Relaxed structures from a DFT study of interstitial O near the interface of amorphous Al2O3 on amorphous In3GaZn2O8

They can include metastable forms and reference structures, such as a clean host or a free molecule. Learned potentials proposed many of the starting structures, and made any amorphous part.

A periodic cell (Al52Ga10In30O159Zn20), relaxed in r2SCAN:
271
Lattice="11 0 0 0 11 0 0 0 26.1985" pbc="T T T"
O 7.553 9.482 0.225
O 0.368 10.045 0.233
In 8.306 3.549 0.405
O 5.569 7.165 0.648
In 2.625 3.74 0.681
Zn 3.621 0.336 0.763
Zn 6.972 0.231 0.878
Ga 5.77 5.274 1.073
In 3.481 7.446 1.104
In 9.404 9.102 1.09
O 6.006 3.191 1.166
O 9.242 5.2 1.16
O 1.322 7.709 1.165
O 3.895 5.219 1.435
In 0.12 6.003 1.472
Zn 0.068 2.433 1.624
O 9.201 2.245 1.731
O 3.291 9.671 1.73
O 3.316 2.027 1.913
Zn 1.359 9.699 1.972
O 1.07 3.97 2.298
O 5.846 0.106 2.447
O 9.44 7.537 2.454
O 0.879 0.8 2.552
O 8.846 10.54 2.556
In 5.354 2.125 2.803
O 6.521 5.638 2.799
Zn 8.463 5.762 2.819
O 3.927 7.27 3.17
Zn 4.163 5.204 3.443
Ga 10.334 0.112 3.479
Ga 2.347 1.547 3.473
Zn 8.879 2.737 3.548
O 0.568 6.514 3.646
O 0.254 9.46 3.64
In 4.286 9.454 3.575
O 7.174 1.963 3.954
O 9.456 4.494 4.076
Ga 10.2 7.757 4.149
O 4.723 3.522 4.207
O 6.155 8.923 4.221
In 7.271 10.697 4.17
O 3.541 0.366 4.278
In 0.656 4.432 4.346
Zn 2.316 7.123 4.31
O 10.051 1.491 4.61
In 6.425 6.897 4.614
O 2.672 5.291 4.831
O 1.78 2.579 4.891
O 8.55 7.12 5.036
O 2.952 8.72 5.233
Zn 1.191 9.508 5.379
In 6.317 2.881 5.638
O 8.834 10.149 5.59
O 6.858 4.997 5.71
O 10.855 8.114 5.921
Zn 4.302 0.509 6.049
O 6.332 0.488 5.985
In 8.973 4.978 6.106
In 3.142 3.902 6.212
O 0.139 4.843 6.346
O 5.151 6.931 6.293
In 9.171 1.033 6.476
Zn 1.184 1.59 6.518
O 4.513 2.382 6.613
O 8.138 2.942 6.751
In 8.881 8.408 6.877
O 1.193 10.664 6.872
Zn 0.4 6.575 7.08
In 3.886 8.264 7.141
Zn 5.862 5.479 7.338
O 10.621 1.986 7.512
O 4.289 10.309 7.614
O 2.124 2.836 7.735
O 9.373 6.428 7.677
O 1.795 7.766 7.877
O 7.159 8.733 8.014
In 6.426 10.753 7.996
O 4.168 4.721 8.085
Ga 0.933 9.471 8.217
O 8.358 0.539 8.376
In 3.994 2.546 8.702
In 7.778 2.763 8.85
O 10.175 9.152 8.787
O 5.944 1.709 8.896
O 6.83 4.811 8.926
In 0.38 3.029 9.09
Zn 8.632 5.595 9.268
O 4.366 8.048 9.26
O 9.442 3.846 9.695
Zn 2.29 7.504 9.821
O 1.801 9.656 9.845
In 3.939 10.121 9.867
O 3.24 1.087 10.001
In 6.56 8.186 9.957
In 4.83 5.19 10.062
In 9.268 0.065 10.164
O 6.061 10.237 10.195
Ga 10.161 8.045 10.335
O 10.839 1.355 10.379
O 1.837 3.736 10.381
O 8.504 7.201 10.414
O 0.535 6.902 10.61
Zn 1.475 0.44 10.658
O 4.634 3.237 10.716
Zn 5.955 1.601 10.9
O 7.949 1.655 10.86
O 3.206 6.3 11.054
O 6.016 6.486 11.159
O 9.85 9.511 11.508
Ga 2.998 2.735 11.553
In 9.231 2.938 11.831
In 1.428 5.302 11.833
O 3.719 9.533 11.997
Zn 7.875 6.365 12.134
O 2.087 1.286 12.314
In 4.481 7.477 12.287
O 10.827 4.018 12.401
O 7.935 4.509 12.567
O 6.247 8.584 12.629
O 5.279 1.234 12.662
O 2.886 4.067 12.834
Zn 5.498 10.352 12.769
O 9.986 1.388 13.271
Ga 9.901 8.96 13.285
O 8.686 7.554 13.484
Ga 0.805 1.435 13.577
In 2.433 9.468 13.621
O 0.603 8.375 13.712
O 0.902 5.66 14.013
O 3.383 7.531 13.987
Al 10.93 4.23 14.128
Ga 5.862 2.066 14.165
O 5.656 3.91 14.219
Al 7.51 4.214 14.255
Zn 3.818 4.498 14.348
O 7.672 2.412 14.442
O 1.278 10.944 14.549
In 7.11 8.504 14.55
O 6.317 10.444 14.644
O 0.891 2.88 14.707
O 9.371 9.918 14.8
Al 0.725 7.091 14.933
O 9.409 4.507 14.989
In 9.111 1.075 15.187
O 7.247 5.709 15.32
O 3.035 9.393 15.697
O 10.181 7.255 15.841
Al 3.611 7.641 15.831
O 5.207 1.574 15.88
O 4.016 5.771 15.883
Al 8.938 5.975 15.922
O 5.588 7.684 15.91
O 2.964 3.532 16.247
O 1.895 6.899 16.208
Al 1.78 10.528 16.239
Al 6.107 0.068 16.254
Al 9.73 8.959 16.291
Al 5.738 5.851 16.36
Al 1.177 2.654 16.463
O 8.044 8.46 16.603
O 10.342 2.08 16.66
Al 2.339 5.199 16.67
O 7.787 0.404 16.764
O 1.985 1.148 16.856
Al 4.499 2.875 16.9
O 0.247 9.729 16.911
O 0.61 4.326 17.016
O 5.7 4.178 17.194
Al 9.736 3.591 17.383
O 5.459 9.861 17.368
O 8.847 5.17 17.5
Al 6.491 8.279 17.456
O 8 2.897 17.816
O 3.834 7.761 17.841
O 6.579 6.408 17.942
Al 7.224 4.469 18.098
O 2.551 10.272 18.187
Al 7.883 1.238 18.319
Al 4.047 9.419 18.315
O 4.136 2.018 18.374
O 2.519 5.311 18.427
Al 0.799 9.641 18.646
Al 2.474 1.143 18.677
O 1.386 2.597 18.804
Al 2.681 6.974 18.923
O 6.424 0.64 19.145
Al 1.073 4.392 19.064
O 1.303 8.021 19.114
O 10.154 3.517 19.174
O 6.762 8.559 19.212
O 9.306 0.886 19.313
O 10.124 9.119 19.251
O 0.006 5.778 19.42
O 0.757 0.231 19.547
Al 10.839 1.882 19.54
Al 7.179 6.839 19.663
Al 4.985 1.583 19.876
O 7.464 4.774 19.859
Al 10.638 7.468 19.867
Al 9.401 5.061 19.96
O 8.891 6.841 20.017
O 4.484 9.397 20.114
Al 6.332 10.027 20.238
Al 9.446 10.381 20.244
O 3.299 0.916 20.362
O 3.397 6.812 20.53
O 5.713 2.929 20.862
O 1.798 4.355 20.908
O 5.904 6.441 20.863
O 7.929 10.159 21.009
O 5.501 0.396 21.347
O 0.416 1.935 21.273
Al 6.125 4.693 21.303
Al 4.782 7.808 21.273
Al 0.917 0.224 21.446
Al 3.758 10.534 21.456
O 9.857 4.685 21.622
Al 2.926 5.527 21.638
O 0.174 7.493 21.563
O 2.053 9.87 21.552
O 10.373 10.439 21.728
O 8.079 1.907 21.829
O 6.096 8.832 21.972
Al 6.337 1.776 22.125
Al 1.317 3.142 22.103
O 4.342 4.632 22.239
Al 1.692 8.191 22.376
Al 0.122 5.835 22.451
O 3.592 8.287 22.582
Al 7.528 9.555 22.602
O 7.191 4.87 22.826
O 1.872 6.34 22.797
O 2.73 2.443 23.01
O 8.6 2.448 23.104
Al 8.945 4.371 23.131
O 3.959 10.952 23.285
O 0.968 0.427 23.447
O 0.597 4.096 23.357
O 8.947 8.922 23.434
Al 10.449 9.99 23.415
Al 4.131 3.419 23.512
O 7.04 0.023 23.622
O 5.633 2.431 23.63
O 9.779 6.059 23.613
Al 2.61 0.88 23.878
O 0.726 8.801 23.858
O 4.967 6.434 24.118
Al 6.512 5.751 24.241
Al 4.095 7.896 24.212
Al 8.354 1.127 24.323
Al 9.194 7.445 24.416
Al 5.37 10.784 24.357
O 9.805 0.199 24.64
O 9.373 3.842 24.82
O 7.513 7.117 24.844
O 5.326 9.091 24.834
Al 0.121 3.873 25.021
O 4.022 3.367 25.29
Al 0.509 0.58 25.383
O 2.778 8.033 25.355
O 2.334 0.621 25.559
Al 5.709 2.608 25.601
O 6.559 4.591 25.582
Al 0.988 8.392 25.633
O 7.475 1.764 25.699
O 5.184 0.782 25.811
O 10.223 7.777 25.797
Al 6.51 8.214 25.833
O 0.402 2.305 25.851
O 1.09 4.953 26.015

A periodic cell (Al52Ga10In30O159Zn20, charge +2), relaxed in r2SCAN:
271
Lattice="11 0 0 0 11 0 0 0 26.1985" pbc="T T T"
O 0.377 10.069 0.234
O 7.559 9.496 0.264
In 8.23 3.542 0.491
In 2.607 3.755 0.657
O 5.58 7.194 0.69
Zn 6.95 0.242 0.828
Zn 3.619 0.337 0.784
O 9.271 5.181 1.082
Ga 5.761 5.304 1.078
In 3.494 7.464 1.114
In 9.416 9.124 1.085
O 6 3.172 1.171
O 1.343 7.739 1.183
O 3.891 5.229 1.443
In 0.126 6.043 1.436
Zn 0.088 2.454 1.629
O 3.297 9.677 1.749
O 9.227 2.248 1.752
O 3.327 2.039 1.925
Zn 1.364 9.7 1.976
O 1.085 3.993 2.292
O 9.45 7.525 2.436
O 5.87 0.099 2.466
O 0.889 0.81 2.56
O 8.873 10.536 2.585
In 5.353 2.119 2.817
O 6.553 5.619 2.8
Zn 8.491 5.761 2.763
O 3.961 7.277 3.19
Zn 4.144 5.198 3.433
Ga 10.36 0.116 3.486
Ga 2.361 1.544 3.469
Zn 8.908 2.725 3.576
O 0.579 6.531 3.636
In 4.311 9.469 3.572
O 0.267 9.46 3.65
O 7.19 1.975 3.953
O 9.463 4.502 4.052
Ga 10.206 7.76 4.136
O 4.73 3.532 4.242
In 7.288 10.693 4.152
O 3.564 0.379 4.284
In 0.668 4.459 4.324
Zn 2.326 7.143 4.29
O 6.151 8.93 4.295
O 10.085 1.484 4.64
In 6.428 6.887 4.584
O 2.672 5.306 4.827
O 1.8 2.584 4.891
O 8.551 7.113 5.03
O 2.947 8.741 5.237
Zn 1.187 9.517 5.394
In 6.344 2.86 5.649
O 8.83 10.142 5.603
O 6.865 4.99 5.742
O 10.853 8.116 5.917
Zn 4.329 0.495 6.044
O 6.363 0.508 5.991
In 3.191 3.877 6.145
In 8.988 4.991 6.086
O 0.144 4.857 6.325
O 5.126 6.879 6.271
In 9.189 1.007 6.485
Zn 1.174 1.631 6.502
O 4.529 2.365 6.632
O 8.174 2.938 6.758
In 8.881 8.393 6.867
O 1.087 10.71 6.871
Zn 0.412 6.583 7.068
In 3.888 8.256 7.117
Zn 5.85 5.472 7.333
O 10.618 2.125 7.447
O 4.303 10.296 7.604
O 2.117 2.859 7.723
O 9.381 6.418 7.673
O 1.792 7.785 7.862
O 7.144 8.714 7.983
In 6.447 10.745 7.988
O 4.176 4.711 8.084
Ga 0.919 9.481 8.217
O 8.383 0.55 8.381
In 3.997 2.537 8.699
O 10.168 9.145 8.78
O 5.952 1.703 8.902
In 7.785 2.75 8.855
O 6.814 4.816 8.906
In 0.372 3.058 9.127
O 4.35 8.024 9.236
Zn 8.637 5.588 9.255
O 9.427 3.842 9.704
Zn 2.303 7.497 9.8
O 1.816 9.651 9.834
In 6.566 8.17 9.925
In 3.954 10.102 9.853
O 3.258 1.071 9.985
In 4.831 5.184 10.078
In 9.261 0.057 10.191
O 6.075 10.216 10.168
O 10.879 1.302 10.263
Ga 10.164 8.043 10.326
O 1.856 3.753 10.374
O 8.508 7.194 10.395
Zn 1.503 0.428 10.649
O 0.548 6.9 10.58
O 4.63 3.226 10.716
Zn 5.95 1.568 10.895
O 7.946 1.646 10.862
O 3.206 6.293 11.049
O 6.014 6.505 11.149
O 9.857 9.506 11.5
Ga 2.994 2.748 11.563
In 1.409 5.322 11.838
In 9.167 2.948 11.886
O 3.736 9.539 11.998
Zn 7.883 6.382 12.125
O 2.067 1.306 12.291
In 4.478 7.46 12.301
O 10.82 3.994 12.37
O 7.882 4.526 12.528
O 5.266 1.215 12.649
O 6.219 8.592 12.654
O 2.885 4.086 12.836
Zn 5.463 10.34 12.828
O 9.973 1.368 13.239
Ga 9.89 8.975 13.287
O 8.661 7.58 13.456
Ga 0.787 1.425 13.572
In 2.413 9.439 13.613
O 0.584 8.357 13.692
O 0.88 5.658 13.982
O 3.363 7.508 13.979
Ga 5.854 2.08 14.145
Al 10.909 4.228 14.104
O 5.636 3.917 14.18
Al 7.486 4.24 14.232
O 7.672 2.425 14.37
Zn 3.799 4.488 14.387
O 1.258 10.925 14.518
In 7.101 8.48 14.579
O 6.319 10.44 14.632
O 0.868 2.878 14.692
O 9.36 9.923 14.798
O 9.37 4.53 14.907
Al 0.699 7.08 14.925
In 9.084 1.081 15.172
O 7.22 5.73 15.3
O 3.013 9.384 15.672
O 5.203 1.578 15.838
O 10.146 7.245 15.816
Al 3.595 7.637 15.84
O 4 5.773 15.897
Al 8.917 5.952 15.907
O 5.569 7.688 15.912
O 2.949 3.526 16.235
O 1.871 6.891 16.196
Al 1.75 10.507 16.225
Al 6.087 0.072 16.25
Al 9.711 8.949 16.285
Al 5.725 5.856 16.375
Al 1.138 2.657 16.461
O 10.294 2.104 16.64
O 8.024 8.477 16.606
O 7.768 0.427 16.748
Al 2.317 5.197 16.679
O 1.904 1.13 16.832
Al 4.485 2.854 16.892
O 0.228 9.697 16.91
O 0.593 4.332 17.016
O 5.688 4.169 17.175
Al 9.697 3.576 17.436
O 5.44 9.854 17.35
O 8.813 5.147 17.473
Al 6.478 8.286 17.474
O 3.814 7.771 17.842
O 7.976 2.889 17.885
O 6.555 6.426 17.951
Al 7.18 4.455 18.141
O 2.524 10.25 18.156
Al 7.87 1.217 18.332
O 4.098 1.872 18.279
Al 4.037 9.43 18.32
O 2.508 5.313 18.431
Al 2.431 1.109 18.644
Al 0.788 9.625 18.646
O 1.373 2.588 18.786
Al 2.686 6.972 18.938
O 6.421 0.57 19.122
Al 1.081 4.38 19.08
O 10.154 3.524 19.206
O 1.303 8.015 19.162
O 6.8 8.584 19.226
O 9.294 0.9 19.35
O 10.126 9.12 19.283
O 0.751 0.222 19.539
O 0.019 5.772 19.475
Al 10.844 1.878 19.555
Al 7.207 6.855 19.672
Al 4.954 1.479 19.803
O 7.513 4.882 19.855
Al 10.652 7.474 19.911
Al 9.402 5.082 19.995
O 8.925 6.879 20.054
O 4.492 9.425 20.119
O 5.484 3.158 20.172
O 3.262 0.889 20.34
Al 6.354 10.034 20.278
Al 9.452 10.384 20.27
O 3.431 6.8 20.526
O 1.841 4.321 20.896
O 5.944 6.497 20.904
O 7.937 10.283 21.081
O 6.519 2.98 21.222
O 5.506 0.534 21.342
O 0.43 1.921 21.279
Al 4.791 7.833 21.276
Al 0.947 0.204 21.44
Al 6.176 4.778 21.371
Al 3.772 10.56 21.461
Al 2.969 5.498 21.618
O 0.152 7.446 21.634
O 2.075 9.841 21.558
O 9.82 4.667 21.666
O 10.399 10.428 21.741
O 6.105 8.893 21.941
Al 1.374 3.109 22.093
O 4.404 4.594 22.219
Al 6.583 1.581 22.438
Al 1.703 8.186 22.409
Al 0.103 5.759 22.544
O 3.605 8.239 22.605
Al 7.529 9.591 22.656
O 8.227 2.296 22.826
O 1.877 6.304 22.772
O 7.22 4.959 22.897
O 2.776 2.438 23.009
Al 8.819 4.133 23.034
O 0.633 4.052 23.348
O 3.961 10.915 23.283
O 1.005 0.438 23.441
Al 10.444 10.043 23.446
O 6.932 0.055 23.545
Al 4.166 3.418 23.533
O 8.962 8.935 23.479
O 5.595 2.388 23.725
O 9.834 5.917 23.805
Al 2.643 0.877 23.872
O 0.724 8.82 23.872
O 4.97 6.397 24.179
Al 4.112 7.871 24.233
Al 6.55 5.793 24.306
Al 8.688 1.64 24.4
Al 9.233 7.413 24.433
Al 5.36 10.763 24.368
O 9.856 0.339 24.635
O 9.369 3.415 24.696
O 5.337 9.071 24.848
O 7.54 7.16 24.878
Al 0.108 3.874 24.999
O 4.023 3.389 25.321
Al 0.563 0.606 25.396
O 2.783 8.025 25.361
O 2.374 0.614 25.554
Al 5.682 2.549 25.615
Al 1.003 8.413 25.639
O 7.481 1.79 25.7
O 6.627 4.654 25.655
O 10.249 7.782 25.825
O 5.194 0.738 25.853
O 0.497 2.342 25.881
Al 6.526 8.235 25.867
O 1.053 4.977 25.994

A periodic cell (Al52Ga10In30O159Zn20, charge -1, net moment 1 μB), relaxed in r2SCAN:
271
Lattice="11 0 0 0 11 0 0 0 26.1985" pbc="T T T"
O 0.404 10.121 0.222
In 8.322 3.507 0.307
O 7.542 9.425 0.263
In 2.554 3.731 0.588
O 5.593 7.108 0.641
Zn 3.568 0.35 0.785
Zn 6.899 0.166 0.86
O 9.291 5.183 0.995
Ga 5.749 5.211 1.053
In 3.511 7.433 1.108
In 9.408 9.141 1.119
O 5.956 3.152 1.156
O 1.359 7.759 1.195
O 3.865 5.191 1.414
In 0.139 6.05 1.445
Zn 0.045 2.497 1.583
O 9.182 2.274 1.719
O 3.291 9.68 1.742
O 3.295 2.048 1.92
Zn 1.354 9.73 1.973
O 1.06 4.009 2.283
O 9.428 7.508 2.44
O 5.832 0.088 2.487
O 0.854 0.841 2.546
O 8.837 10.557 2.573
Zn 8.474 5.721 2.675
In 5.326 2.114 2.809
O 6.548 5.591 2.764
O 3.96 7.253 3.174
Zn 4.097 5.165 3.406
Ga 10.33 0.147 3.475
Ga 2.327 1.569 3.467
Zn 8.845 2.755 3.53
O 0.569 6.536 3.638
O 0.228 9.479 3.631
In 4.299 9.472 3.571
O 7.154 1.97 3.953
O 9.438 4.523 4.019
Ga 10.177 7.746 4.141
O 4.697 3.521 4.218
O 6.158 8.91 4.224
In 7.264 10.696 4.176
O 3.513 0.376 4.278
In 0.639 4.446 4.322
Zn 2.324 7.132 4.288
O 10.025 1.52 4.608
In 6.408 6.867 4.56
O 2.65 5.298 4.828
O 1.76 2.592 4.892
O 8.529 7.134 5.044
O 2.948 8.728 5.217
Zn 1.179 9.507 5.362
In 6.303 2.875 5.642
O 8.821 10.162 5.6
O 6.84 4.99 5.69
O 10.841 8.12 5.91
Zn 4.275 0.504 6.047
O 6.309 0.488 5.979
In 8.949 5.007 6.064
In 3.141 3.9 6.194
O 0.102 4.851 6.315
O 5.149 6.93 6.27
In 9.162 1.048 6.474
Zn 1.178 1.594 6.519
O 4.497 2.374 6.617
O 8.131 2.951 6.746
In 8.863 8.411 6.868
O 1.199 10.662 6.861
Zn 0.381 6.578 7.067
In 3.884 8.26 7.125
Zn 5.857 5.488 7.325
O 10.619 1.963 7.531
O 4.278 10.303 7.609
O 2.11 2.854 7.73
O 9.363 6.433 7.667
O 1.783 7.763 7.867
O 7.145 8.734 8.008
In 6.414 10.754 7.987
O 4.166 4.721 8.076
Ga 0.93 9.474 8.21
O 8.345 0.541 8.368
In 3.976 2.547 8.703
In 7.773 2.772 8.847
O 10.172 9.164 8.789
O 5.936 1.716 8.883
O 6.829 4.816 8.91
In 0.374 3.033 9.097
O 4.352 8.045 9.247
Zn 8.632 5.601 9.261
O 9.441 3.852 9.69
Zn 2.286 7.496 9.811
O 1.79 9.654 9.844
In 6.551 8.187 9.949
In 3.928 10.111 9.871
O 3.229 1.076 9.99
In 9.275 0.069 10.148
In 4.828 5.182 10.056
O 6.052 10.239 10.181
Ga 10.163 8.061 10.345
O 10.841 1.36 10.384
O 1.835 3.748 10.379
O 8.505 7.218 10.399
O 0.53 6.904 10.611
Zn 1.474 0.439 10.67
O 4.62 3.23 10.714
O 7.95 1.655 10.844
Zn 5.95 1.555 10.87
O 3.201 6.296 11.051
O 6.013 6.485 11.135
O 9.869 9.532 11.513
Ga 2.985 2.756 11.565
In 9.223 2.931 11.838
In 1.418 5.308 11.845
O 3.719 9.524 12.001
Zn 7.886 6.39 12.124
O 2.074 1.308 12.321
In 4.48 7.463 12.289
O 10.839 3.985 12.402
O 7.941 4.527 12.523
O 5.306 1.2 12.633
O 6.247 8.549 12.635
O 2.874 4.078 12.85
Zn 5.514 10.321 12.809
O 9.967 1.364 13.276
Ga 9.906 8.998 13.304
O 8.7 7.591 13.451
Ga 0.788 1.434 13.591
In 2.431 9.446 13.629
O 0.594 8.365 13.731
O 0.881 5.657 14.011
O 3.4 7.525 13.998
Ga 5.87 2.109 14.096
O 5.663 3.948 14.101
Al 10.905 4.23 14.13
Al 7.52 4.258 14.224
O 7.673 2.442 14.419
Zn 3.829 4.535 14.354
O 1.263 10.927 14.536
In 7.109 8.425 14.577
O 6.354 10.38 14.648
O 0.819 2.864 14.743
O 9.387 9.923 14.842
O 9.367 4.538 14.926
Al 0.697 7.077 14.952
In 9.079 1.083 15.201
O 7.243 5.785 15.266
O 3.024 9.397 15.697
O 5.19 1.541 15.757
O 4.018 5.785 15.901
O 10.152 7.225 15.861
Al 3.61 7.647 15.859
O 5.585 7.69 15.949
Al 8.917 5.924 15.974
Al 6.09 0.054 16.228
O 2.948 3.527 16.206
O 1.888 6.898 16.208
Al 1.752 10.515 16.237
Al 9.72 8.932 16.319
Al 5.761 5.848 16.361
Al 1.107 2.665 16.506
O 8.036 8.451 16.647
O 10.254 2.118 16.713
Al 2.34 5.194 16.678
O 7.751 0.421 16.787
Al 4.482 2.828 16.796
O 1.885 1.133 16.859
O 0.246 9.693 16.942
O 5.737 4.115 16.956
O 0.635 4.346 17.06
O 5.471 9.874 17.391
Al 9.568 3.532 17.535
O 8.747 5.103 17.514
Al 6.479 8.271 17.506
O 3.828 7.799 17.855
O 7.911 2.845 17.989
O 6.503 6.365 18.003
O 4.139 1.849 18.194
O 2.558 10.271 18.205
Al 6.96 4.327 18.307
Al 7.862 1.17 18.386
O 2.533 5.324 18.432
Al 4.072 9.45 18.367
Al 2.511 1.13 18.66
Al 0.82 9.628 18.678
O 1.395 2.581 18.806
Al 2.709 6.978 18.94
Al 1.081 4.391 19.05
O 6.414 0.65 19.248
O 1.319 8.008 19.17
O 10.151 3.494 19.258
O 5.442 3.729 19.335
O 6.793 8.563 19.254
O 10.152 9.107 19.301
O 9.312 0.86 19.378
O 0.01 5.756 19.493
O 0.786 0.217 19.589
Al 10.872 1.856 19.567
Al 7.204 6.819 19.709
Al 5.067 1.857 19.771
Al 10.665 7.457 19.94
O 7.581 4.8 19.96
Al 9.41 5.078 20.051
O 8.921 6.873 20.077
O 4.51 9.398 20.156
O 3.443 1.021 20.349
Al 6.339 10.034 20.323
Al 9.464 10.346 20.301
O 3.427 6.801 20.533
O 1.841 4.315 20.873
O 5.913 6.404 20.879
O 6.006 2.762 21.139
O 7.955 10.199 21.105
Al 6.083 4.62 21.237
O 0.423 1.915 21.306
Al 4.814 7.784 21.295
Al 0.931 0.203 21.492
O 5.577 0.257 21.527
Al 3.831 10.622 21.466
Al 2.961 5.49 21.609
O 0.181 7.45 21.647
O 2.125 9.907 21.576
O 9.778 4.69 21.764
O 10.405 10.398 21.776
O 6.179 8.714 22.005
Al 1.405 3.103 22.079
O 4.355 4.541 22.188
Al 6.478 1.564 22.34
Al 1.741 8.164 22.407
Al 0.177 5.767 22.569
O 3.626 8.244 22.606
Al 7.566 9.471 22.667
O 8.169 2.094 22.758
O 7.145 4.764 22.815
O 1.944 6.31 22.788
Al 8.696 3.853 22.906
O 2.786 2.368 22.968
O 0.723 4.065 23.323
O 3.932 10.887 23.365
O 0.971 0.425 23.489
Al 4.168 3.352 23.491
O 9.013 8.847 23.487
Al 10.48 9.976 23.475
O 5.587 2.29 23.734
O 7.049 10.947 23.681
Al 2.616 0.864 23.909
O 0.783 8.804 23.888
O 10.204 5.977 24.027
O 5.015 6.372 24.128
Al 6.566 5.69 24.223
Al 4.13 7.829 24.22
Al 8.362 1.17 24.29
Al 5.363 10.718 24.39
Al 9.312 7.366 24.492
O 9.802 0.242 24.636
O 9.289 3.553 24.567
O 7.594 7.043 24.834
O 5.368 9.017 24.839
Al 10.982 4.132 24.902
O 4.013 3.363 25.278
Al 0.484 0.706 25.387
O 2.818 8.018 25.372
O 2.31 0.776 25.601
Al 5.669 2.531 25.62
O 6.598 4.556 25.591
O 7.451 1.722 25.696
Al 1.031 8.437 25.66
O 0.351 2.461 25.82
Al 6.556 8.134 25.821
O 5.175 0.695 25.873
O 10.257 7.857 25.886
O 1.074 5.033 25.991
